DFT results

| Crystal | System | Functional | Remark | l = 0 component of the spin population in the atom's PAW augmentation sphere [electrons] | Spin-up minus spin-down p occupancy of the atom's PAW sphere [electrons] | net spin of d character in the atom's projector augmented-wave sphere [electrons] |
|---|---|---|---|---|---|---|
| amorphous InGaZnO4 of low density (5.24 g/cm³) | Zn atom (neighbours O at 1.88, 1.89, 2.03 and 2.04 Å; nearest metal In at 2.79 Å; 4.38 Å from the defect) at an O vacancy (charge +1; the missing O was bonded to 1 In, 2 Ga and 1 Zn; nearest metals Ga at 1.8 Å, Ga at 1.9 Å, In at 2.7 Å, Zn at 2.9 Å and Zn at 3.7 Å) | HSE06 on r2SCAN geometries | a learned potential made the glass; this form is never the stable one in HSE06 | 0.002 | 0.002 | 0.001 |